According to WC, tetragonal ZrScRu2Co4C2 (I4/mmm, no. 139) has a magnetization M of 0.09 μB/atom. According to DFT-HSE06, trigonal RbK3Na2As2 (P3m1, no. 156) (-3% uniaxial strain along [11-20], other dimensions held) has a ⟨d_NN⟩ of 3.258 angstrom, a shortest bond length from As to its first coordination sphere of 3.018 angstrom and a longest center-to-vertex distance in the As coordination polyhedron of 3.113 angstrom. According to DFT-HSE06, tetragonal BeZn4Te5 (I-4m2, no. 119) has a calculated energy gap of 2.58 eV. According to DFT-r2SCAN, monoclinic Ag4AuSn (C2, no. 5) (-1.2% uniaxial strain along [001]) has a longest center-to-vertex distance in the Ag coordination polyhedron of 3.005 angstrom and a mean transverse normal strain of 0.459 %. At the optB88-vdW level, PNO2Cl6 (C2/m) shows a formation energy of -0.65 eV/atom. According to HSE06+D3, ZrTeHI (R3m) has a calculated smallest direct gap of 2.425 eV. At the DFT-HSE06 level, orthorhombic Zr3GeO8 (Pmmm, no. 47) (remark: without LO-TO splitting) shows a top zone-centre optical mode of 847 1/cm. According to DFT-HSE06, tetragonal Ba2Lu2O5 (P4/mmm, no. 123) (-3% biaxial strain in the (001) plane) has a calculated energy gap of 3.43 eV. According to DFT-r2SCAN, cubic CdAuSn (F-43m, no. 216) has a formation energy of -0.20 eV/atom. At the DFT (LDA) level, orthorhombic Mg2CdSe2Te (Cmc21, no. 36) (remark: doubtful: the cell isn't fully relaxed) shows a calculated energy gap of 1.65 eV. At the AM05 level, tetragonal PtCu4 (I4/m, no. 87) shows a volume of 12.1 Å³ per atom. At the DFT-r2SCAN level, tetragonal BeZn3S4 (P-4m2, no. 115) shows a m_e* of 0.24 m_e. At the DFT-HSE06 level, ZrV2CN2 (Imm2) (remark: doubtful: it includes the strain energy of another functional's geometry) shows a formation energy of -1.01 eV/atom. At the DFT-HSE06 level, monoclinic BeCdHgSe3 (Cm, no. 8) shows a calculated smallest direct gap of 1.441 eV. According to DFT-r2SCAN, tetragonal HfOTe (P4/nmm, no. 129) has a calculated energy gap of 1.14 eV. According to vdW-DF-cx, cubic spinel cadmium indate (+2% biaxial strain in the (110) plane) has a calculated smallest direct gap of 0.799 eV.